| compound | space group | case | experiment | theory | result |
|---|---|---|---|---|---|
| SiO2 | - | (0001) film, about 9 Å thick, with Se for the outermost O | - | HSE06@PBE | electron affinity (EA) 3.61 eV |
| Hg2 Te3 Zn1 | Imm2 | - | - | PET-OMat-S (machine-learned potential) | bulk modulus B_0 35 GPa |
| ordered CuCl0.5I0.5 | Pmc21 | (010) facet, 14.0 Å thick | - | PBE | IP 5.01 eV |
| Al1 Co1 Ir2 | P-3m1 | Ni substitutional on Co, sublattice concentration 1/8 | - | PBE | a-axis lattice constant 2.762 Å; length of lattice vector c 8.250 Å; ⟨d⟩ from the doped site to its 12 NNs 2.691 Å; per-atom volume change ΔV/V_0 0.024 % |
| ordered Hf0.5Ti0.5N | Pmmn | - | - | PBEsol | density of states N(E) averaged over approximately E_F ± 0.4 eV 0.350 states/eV per atom |
| ordered Al0.75Ga0.25As | P-43m | - | Al0.75Ga0.25As (alloy, F-43m): band gap = 2.0 eV (300 K, indirect, Schottky barrier photoresponse) | PBE | computed band-gap energy 1.03 eV |
| ordered W0.5Mo0.5Se2 | C2/m | isolated sheet, 3 monolayers | - | HSE06@PBE | IP 5.05 eV |
| Hf1 N3 Zr2 | I4/mmm | - | - | SevenNet-l3i5 (machine-learned potential) | formation energy per atom -1.75 eV/atom |